Calculated properties

formula  symmetry  functional  elastic tensor component C11 [GPa]  elastic tensor component C12 [GPa]  elastic tensor component C13 [GPa]  elastic tensor component C33 [GPa]  elastic tensor component C44 [GPa]  elastic tensor component C66 [GPa]
Cs2PBr5  #107  r2SCAN+rVV10  19.7  6.9  10.8  20.7  10.2  7.1